Q: What does r2SCAN+rVV10 give for one H2 molecule on free-standing monolayer 1H-MoS2 with a vacancy of one Mo and all its six S neighbours (at the transition state for passing through) (remark: the gas bonds to the opening on its way, and may stay there; the molecule splits and forms again on the way; the molecule can also react with the sheet)?
A: The highest harmonic vibrational frequency of the guest (sheet fixed) is 4105 1/cm, the harmonic frequency of the adsorbate's 2nd highest mode (frozen substrate) is 500 1/cm, the wavenumber of the guest's 3rd highest vibration in the harmonic approximation (sheet immobilized) is 437 1/cm, the 4th highest harmonic vibrational frequency of the guest with the sheet fixed is 211 1/cm and the imag. freq. along the path (fixed sheet) is 359 1/cm.

Q: What does r2SCAN+rVV10 give for one Si atom on free-standing monolayer h-BN with a single B vacancy whose 3 rim atoms are replaced by O (where it lands)?
A: The highest harmonic vibrational frequency of the guest (sheet fixed) is 532 1/cm, the harmonic frequency of the adsorbate's 2nd highest mode (frozen substrate) is 341 1/cm and the wavenumber of the guest's 3rd highest vibration in the harmonic approximation (sheet immobilized) is 136 1/cm.

Q: What does r2SCAN+rVV10 give for one C atom on free-standing graphene with a divacancy whose 4 rim atoms are replaced by N and O in turn (at its landing spot on the sheet)?
A: The highest harmonic vibrational frequency of the guest (sheet fixed) is 1010 1/cm, the harmonic frequency of the adsorbate's 2nd highest mode (frozen substrate) is 347 1/cm and the wavenumber of the guest's 3rd highest vibration in the harmonic approximation (sheet immobilized) is 215 1/cm.

Q: What does r2SCAN+rVV10 give for one NH3 molecule on an unsupported monolayer of h-BN perforated by an 16-atom pore with the four-ring pyrene geometry and 10 singly H-capped rim atoms (saddle-point configuration for permeation, upper denotes one of the optimized defect's two different faces) (remark: within the noise)?
A: The 9th highest harmonic vibrational frequency of the guest with the sheet fixed is 97 1/cm, the 10th highest harmonic vibrational frequency of the guest with the sheet fixed is 56 1/cm and the harmonic wavenumber of the guest with the sheet held still (11th highest mode, negative if imaginary) is -42 cm-1.

Task: estimate the r2SCAN+rVV10 result for one O atom on free-standing graphene with a Stone-Thrower-Wales defect (at the top of the permeation barrier) (remark: bonds of the sheet break open).
Answer: highest harmonic vibrational frequency of the guest (sheet fixed) 1276 1/cm, harmonic frequency of the adsorbate's 2nd highest mode (frozen substrate) 702 1/cm and harmonic wavenumber of the guest with the sheet held still, 3rd highest mode, negative if imaginary -183 1/cm

Task: estimate the r2SCAN+rVV10 result for one Si atom on free-standing graphene with a six-atom hole (one ring) whose 6 rim atoms each carry one F (at the transition state for passing through).
Answer: highest harmonic vibrational frequency of the guest (sheet fixed) 427 1/cm, harmonic frequency of the adsorbate's 2nd highest mode (frozen substrate) 301 1/cm and wavenumber of the guest's 3rd highest vibration in the harmonic approximation (sheet immobilized) 205 1/cm